Computed values

DD-PBE0 on HSE06 geometries gives Ag$_{Ti}$ in antiferrodistortive TiSrO$_{3}$ (charge -2, spin 1/2, about Ci symmetry, nucleus: Ag with 6 O at 2.07 to 2.24 Å, part of the defect and with the most spin) (remark: some of the distortion may be the host's own) a net spin on the atom (in its Voronoi cell) of 0.529 electrons.
RPBE-D3//r2SCAN+rVV10 gives ZnEt2 adsorbed on a free monolayer of MoSe2 (adsorbed without dissociation, 0.66/nm²) (remark: not checked against measurements) an adsorption energy (negative if bound) of -0.63 eV.
a mean-field microkinetic model on rev-vdW-DF2 (worse than guessing on published processes) gives thermal ALD of Ni2Al3 on Al-terminated Ni2Al3(10-11) from Ni(acac)2, then Al(C2H5)3 (doses: 10 Pa for 2 s then 100 Pa for 10 s, with 5 s purges, acac: acetylacetonate) (remark: this model missed its lab check; the precursor already loosens a ligand as it lands; the model has no sink for the precursor's carbon, so any that stays limits growth; no growth of Ni2Al3, with solid C favoured; that may be false, as this functional puts deposition too far uphill; the co-reactant alone keeps depositing its own metal) a net Al growth per cycle (200 °C) of 0.00 atoms/nm², a net Ni growth per cycle (200 °C) of 0.00 atoms/nm², a net Al growth per cycle (400 °C) of 0.024 atoms/nm² and a net Ni growth per cycle (400 °C) of 0.00 atoms/nm².
DFT-r2SCAN gives interstitial C hopping along the (110) twin boundary in MnP-type NiSi (remark: not checked against measurements) a migration barrier (along [001]) of 1.42 eV, a migration barrier (along [1-10]) of 1.42 eV, a migration barrier in the easiest direction minus the bulk's of 0.40 eV and a migration barrier in the easiest direction minus the bulk's, plus the segregation energy of -0.34 eV.
PBE0-D3(BJ)/SMD//B3LYP-D4 predicts that the aqueous cleavage of the Si-H bond of Si-H at a corner of a ten-atom cage cut from silicon and capped with H, as on a (111) face (a cluster model of silicon) by NH2O⁻ (with 3 extra explicit water molecules and 1 M etchant, via an associative route) (remark: this method missed its lab check) has a Gibbs energy of the product complex relative to the separated reactants (25 °C) of 13.1 kJ/mol.
rev-vdW-DF2 gives the reaction MoH2Cp2* → MoH2(Cp)* + (Cp)* on Si-terminated tetragonal MoSi2(112) precovered with 6.1 Cl per nm² (1.65 nm² cell) (remark: the surface itself rearranges; the layer rearranges into a higher form than its reference, and a lower one may exist; the search may have missed a lower arrangement of the layer; may include a further rebuilding of the surface; DFT didn't follow the whole path) a Mo-C distance in the transition state (breaking bond) of 2.98 Å, a magnitude of the transition state's imaginary frequency (rigid slab) of 173 cm-1, a net Bader charge on the adsorbate in the transition state of -0.42 e and a zero-point correction to the forward barrier of -0.09 eV.
r2SCAN on HSE06 geometries predicts that La$_{Hf}$ in ferroelectric orthorhombic HfO$_{2}$ (charge +1, spin 1, about C1 symmetry, nucleus: O with 2 Hf at 2.02 to 2.13 Å, 1 O at 2.29 Å and 1 La at 2.49 Å, 2.29 Å from the atom with the most spin) (remark: a lower, rearranged state exists; the defect's images may have set the spin's place; the electron may be partly the host's own) has a quadrupole coupling eQVzz/h of ¹⁷O of -5.67 MHz and a net spin on the atom (in its Voronoi cell) of 0.365 electrons.
transition-state theory on r2SCAN+rVV10 gives the reaction Si-H* + AlMeCl2 → Si-AlCl2* + CH4 (ligand exchange on a hydrogen-ended surface) on Si(100)-(2×1), with one H on each dimer atom (1.18 nm² cell) (remark: not checked against measurements) a log10 of the rate of crossing the barrier in s⁻¹ (from the gas at 1 Torr, per free site, 100 °C) of -7.9, a log10 of the rate of crossing the barrier in s⁻¹ (from the gas at 1 Torr, per free site, 200 °C) of -6.0, a log10 of the rate of crossing the barrier in s⁻¹ (from the gas at 1 Torr, per free site, 300 °C) of -4.7, a log10 of the rate of crossing the barrier in s⁻¹ (from the gas at 1 Torr, per free site, 400 °C) of -3.8, a log10 of the rate constant of crossing the barrier in s⁻¹ (from the adsorbed state, 100 °C) of -4.7 and a log10 of the rate constant of crossing the barrier in s⁻¹ (from the adsorbed state, 200 °C) of -1.1.
PBEsol + non-self-consistent spin-orbit coupling on rescaled r2SCAN geometries predicts that an unsupported (111) film with a thickness of 0.64 nm, made of TaN (space group No. 225) (5 atomic layers, symmetric Ta termination) has a density of states at the Fermi level of 0.429 states/(eV atom).
HSE06 on r2SCAN geometries gives a Ga atom (bonded to 5 O; 3.59 Å from the defect) at an O vacancy holding one H (charge +1; as H on metal; the missing O was bonded to 3 Ga; nearest metals Ga at 1.7 Å, Ga at 2.1 Å, Ga at 3.0 Å, Ga at 3.0 Å and Zn at 3.1 Å) in amorphous gallium-zinc oxide (2:1 Ga:Zn) (remark: such values missed their lab check; a learned potential made the glass) a quadrupole coupling C_Q of ⁷¹Ga of 19.3 MHz.
G0W0@ωB97X-D3(BJ)//ωB97X-D3(BJ) gives gaseous CF3I (name: trifluoroiodomethane) a binding energy of occupied level 1 (counted from the highest, with levels of like energy grouped) of 10.8 eV, a binding energy of occupied level 2 (counted from the highest, with levels of like energy grouped) of 13.2 eV, a binding energy of occupied level 3 (counted from the highest, with levels of like energy grouped) of 15.8 eV, a binding energy of occupied level 4 (counted from the highest, with levels of like energy grouped) of 16.4 eV, a binding energy of occupied level 5 (counted from the highest, with levels of like energy grouped) of 17.4 eV and a binding energy of occupied level 6 (counted from the highest, with levels of like energy grouped) of 19.2 eV.
RPBE on r2SCAN geometries predicts that Mg on V's site in V2N (space group P-31m) (rich limits set by the pure elements or spontaneous vacancies, ignoring other compounds) (remark: not checked against measurements) has a solution energy (V-rich, Mg from bulk Mg) of 1.60 eV and a solution energy (N-rich, Mg from bulk Mg) of 0.32 eV.
rev-vdW-DF2 predicts that a single Zr impurity on a subsurface Ni site 2.0 Å deep in ferromagnetic Ni(111) has a height of Zr above the clean surface's top atoms of -1.81 Å, a displacement of Zr from the lattice site of 0.18 Å, a distance from Zr to the nearest Ni of 2.51 Å, a Bader charge of Zr of 1.41 e, a change in the slab's magnetic moment of -4.1 μB and a largest displacement of a host atom of 0.26 Å.
rev-vdW-DF2 predicts that chd adsorbed on Ru(0001) precovered with 2.0 CH2CHCHCH2 per nm² (1.02 nm² cell, chd: 1,3-cyclohexadiene) (remark: this method missed its lab check on clean surfaces) has an adsorption energy (negative if bound) of -1.97 eV and a change in adsorption energy from the clean surface (positive if weaker) of 0.50 eV.
PBEsol ΔSCF on r2SCAN geometries predicts that a Ta atom (bonded to 5 N at 2.18 to 2.34 Å; 1.9 Å from the defect's centre; 4.4 Å into the electrode from the electrode's other outer plane) at an N vacancy (4.4 Å into the electrode from the electrode's outer plane) in a stack of amorphous SiO$_{2}$ sandwiched between TaN(001) electrodes with 4.0 additional O atoms/nm² (remark: atoms' shifts narrowly missed their lab check; one small model of the interface) has a core-level Ta 4f binding-energy shift (relative to the same atom without the defect) of -0.66 eV, an initial-state part of the Ta 4f shift (relative to the same atom without the defect) of -0.75 eV and a final-state (screening) part of the Ta 4f shift (relative to the same atom without the defect) of 0.09 eV.
r2SCAN+rVV10 predicts that the etch step CH3Cl(g) → CH3 (on 1 Au) + Cl (on 3 Au) (CH3Cl breaking its C-Cl bond) on Au(111) at zero adsorbate coverage (1.16 nm² slab cell) has a Cl-C distance at the transition state (a bond that the reaction breaks) of 2.43 Å and a lower bound on the transition state's imaginary frequency of 529 cm-1.
rev-vdW-DF2 predicts that SiI$_{3}$ at Ni-terminated Ni$_{2}$Si(100) (δ phase, b < a < c axis convention) precovered by 13.4 Si per nm² (slab cell with a surface area of 1.05 nm²) (remark: the surface itself rearranges) has a net Bader charge on the adsorbate of -0.22 e, a work function change on adsorption of -0.12 eV and a highest harmonic wavenumber of the adsorbate of 372 cm-1.
HSE06 on r2SCAN geometries gives a Zn atom (bonded to 4 O at 1.98 to 2.07 Å) in amorphous indium-zinc oxide (1:5 In:Zn) (quenched structure 5, no defects) (remark: such values missed their lab check; a learned potential made the glass) a quadrupole coupling C_Q of ⁶⁷Zn of 20.1 MHz.
DD-RSH-CAM predicts that Mo$_{Ti}$ in rhombohedral TiBaO$_{3}$ has a distance from the Mo atom to its nearest neighbour, O (charge +2) of 1.82 Å, a displacement of the Mo atom from the lattice site (charge +2) of 0.16 Å, a distance from the Mo atom to its nearest neighbour, O (charge +1) of 1.84 Å, a displacement of the Mo atom from the lattice site (charge +1) of 0.15 Å, a distance from the Mo atom to its nearest neighbour, O (charge 0) of 1.95 Å and a displacement of the Mo atom from the lattice site (charge 0) of 0.14 Å.
ωB97M-V/SMD//B3LYP-D4 predicts that the SiH(OSiH$_{3}$)$_{2}$-SiH$_{3}$ cluster model of Si native oxide with its Si-Si bond oxidized by H$_{2}$O$_{2}$ and HF in aqueous solution (3 additional explicit water molecules, 1 M preassociated etchant, single-step oxidation) (remark: this method missed its lab check) has a Gibbs energy barrier at 25 °C (largest rise from the reactants or any minimum reached first) of 108.5 kJ/mol and a log10 of the Eyring rate per bond in s⁻¹ (25 °C, 1 mol/L of preassociated etchant) of -6.2.
DFT-r2SCAN predicts that Cd$_{Pt}$ in Al$_{2}$Pt (space group No. 225) has a Bader charge of Cd of -2.03 e, a magnetic moment of Cd of 0 μB, a relaxation volume of 9.1 Å³ and a shortest Cd-Al distance of 2.71 Å.
r2SCAN on HSE06 geometries predicts that Al on Si's site next to Si on N's site in beta-Si3N4 (space group P63/m) (charge +1, spin 1/2, on the N site with 3 Si at a mean 1.73 Å, about C1 symmetry, nucleus: N with 3 Si at 1.72 to 1.73 Å, 3.09 Å from the atom with the most spin) (remark: this charge is never the stable one) has a quadrupole coupling eQVzz/h of ¹⁴N of -1.98 MHz and a net spin on the atom (in its Voronoi cell) of 0.045 electrons.
DFT-PBEsol gives Ca/Nb co-substituted Pca2₁ HfO$_{2}$ (Ca on 6.25% of cation sites, Nb on 12.5% of cation sites) (cell and ions relaxed to zero stress, single Hf$_{26}$Nb$_{4}$Ca$_{2}$O$_{64}$ SQS cell, single-domain state, 1 along the long axis, 3 along P measured from the fluorite phase) (remark: not checked against measurements; linear only in small strains) an elastic constant C44 of 80 GPa, an elastic constant C55 of 78 GPa and an elastic constant C66 of 118 GPa.
DFT-r2SCAN predicts that titanium diffusing along a symmetric Σ3 (111)[1-10] tilt boundary in FCC copper (remark: this method missed its lab check) has a migration barrier of the pair of substitutional Ti and a vacancy on Cu sites (along [1-10]) of 0.74 eV and a migration barrier of the pair of substitutional Ti and a vacancy on Cu sites (along [11-2]) of 0.74 eV.